DFT results

When Sc₃AsTe₂ (R3̄m, #166) is calculated with a calculation of the electrons' pair interaction (RPA screening on LDA's bands), the screened Coulomb interaction parameter μ is 0.37.